Calculated properties

According to DFT (PBEsol), Ti diffusion along the coincidence interface of Cu(111) with Ru(0001) (matched at 13:12 surface cells, rotated by 16.1°, Ru strained by -2.7% and -2.7%) (remark: the same calculation in r2SCAN missed its lab check; an idealized interface) has an energy penalty for substitutional occupancy by Ti relative to its most stable state there of 0.00 eV and an energy of the Ti–vacancy complex on Cu sites above the most stable Ti configuration there of 0.87 eV.

According to RPBE, boundary diffusion of Ti in fcc Al along the Σ11 (113)[1-10] symmetric tilt boundary (remark: the same calculation in r2SCAN missed its lab check) has an energy penalty for substitutional occupancy by Ti relative to its most stable state there of 0.00 eV, an energy of the Ti–vacancy complex on Al sites above the most stable Ti configuration there of 0.55 eV and an E(Ti interstitial or interstitialcy) − E(most stable Ti state there) of 1.48 eV.

According to r2SCAN meta-GGA, Ti diffusion along the Σ5 (310)[001] symmetric tilt grain boundary in fcc Ir (remark: this method missed its lab check) has an energy penalty for substitutional occupancy by Ti relative to its most stable state there of 0.00 eV, an energy of the Ti–vacancy complex on Ir sites above the most stable Ti configuration there of 1.38 eV and an E(Ti interstitial or interstitialcy) − E(most stable Ti state there) of 1.54 eV.

At the RPBE level, Ti diffusion along the Σ = 5 symmetrical [001] tilt boundary on the (210) plane in body-centred cubic W (remark: the same calculation in r2SCAN missed its lab check) shows an energy penalty for substitutional occupancy by Ti relative to its most stable state there of 0.00 eV, an energy of the Ti–vacancy complex on W sites above the most stable Ti configuration there of 0.25 eV and an E(Ti interstitial or interstitialcy) − E(most stable Ti state there) of 2.22 eV.